Calculated properties

| formula | space group | functional | result |
|---|---|---|---|
| Sr2NiPd3Sn4 | P-4m2, #115 | DFT (r2SCAN) | modulus of the nickel nuclear quadrupole coupling e²Qq/h 1.38 MHz; highest NQR transition frequency for Ni 0.691 MHz |
| LaCu4In | F-43m, #216 | DFT (r2SCAN) | mean atoms-in-molecules (AIM) basin volume for La 19.8 Å^3; mean atoms-in-molecules (AIM) basin volume for Cu 14.7 Å^3; mean atoms-in-molecules (AIM) basin volume for In 21.3 Å^3 |
| Sc6Au5Zn | Cmmm, #65 | DFT (r2SCAN) | formation energy from the elements -0.79 eV per atom |
| C10H21Cl2N3OPt | P-1, #2 | r2SCAN+rVV10 shifted to the HSE06 gap | static refractive index n(0) 1.71; optical dielectric constant 2.91; n at 589 nm 1.73; birefringence Δn at long wavelengths 0.080; birefringence value (Δn) at λ = 589 nm 0.087; reciprocal dispersive power 45 |
| Sr2Mg3ZnSn4 | P-4m2 | DFT (r2SCAN) | mean imaginary part of the interband dielectric function from 800 to 2500 nm 10 |
| Sc5Sb2As2 | Cmce, #64 | DFT (r2SCAN) | average net Bader charge per Sc atom 1.49 e; average net Bader charge per Sb atom -1.81 e; average net Bader charge per As atom -1.91 e |
| Rb2TiCl4F2 | C2/m, #12 | r2SCAN+rVV10 | modulus of the titanium nuclear quadrupole coupling e²Qq/h 53.5 MHz; highest NQR transition frequency for Ti 11.5 MHz; electric field gradient V_zz at F 3.02 ×10²¹ V/m²; quadrupole asymmetry parameter for fluorine 0.17 |
| K2TeI6 (potassium hexaiodotellurate) | P21/c, #14 | r2SCAN+rVV10 shifted to the HSE06 gap | computed optical absorption onset relative to E_g 0.27 eV; direct absorption edge (α = 10 μm⁻¹) 2.58 eV; α_direct at λ = 589 nm 0.00 per μm; ideal solar cell efficiency for a 0.5 μm thick absorber with direct absorption only 11.9 % |